Computed values

wurtzite AlN [P63mc], interstitial Ta
functional: DD-RSH-CAM
remark: a lower state may be missing; spin-orbit coupling matters here, and is left out; less sure for a partly filled d or f shell; this method missed its lab check
transition level ε(3+/2+) measured from the VBM: 3.50 eV
transition level ε(3+/2+) measured down from the CBM: 2.90 eV
transition level ε(2+/1+) measured from the VBM: 4.25 eV
transition level ε(2+/1+) measured down from the CBM: 2.15 eV
transition level ε(1+/0) measured from the VBM: 4.91 eV
transition level ε(1+/0) measured down from the CBM: 1.49 eV

SiH₃SiH₂* → SiH₃* + SiH₂* on Ru/Si-terminated RuSi(110) with the CsCl structure
functional: optB88-vdW//rev-vdW-DF2
remark: not checked against measurements; a bond is so stretched that an adsorbate may be little more than its pieces
ΔE_rxn (species adsorbed separately): 0.20 eV

SiO(ads) on Ru(101̄5)
functional: detailed balance with unit sticking on r2SCAN+rVV10//rev-vdW-DF2
remark: the same calculation in rev-vdW-DF2 missed its lab check on binding energies
common logarithm of the desorption rate coefficient k_des in s⁻¹ at 200 °C: -34.0
common logarithm of the desorption rate coefficient k_des in s⁻¹ at 300 °C: -25.2
common logarithm of the desorption rate coefficient k_des in s⁻¹ at 400 °C: -19.0

amorphous In-Ga-Zn oxide (In:Ga:Zn = 2:3:1), In atom (bonded to 4 O at 2.05 to 2.07 Å), defect-free, quenched sample 2
functional: HSE06 on r2SCAN geometries
remark: such values missed their lab check, which had only other elements; a learned potential made the glass
¹¹⁵In quadrupolar coupling constant C_Q: -201 MHz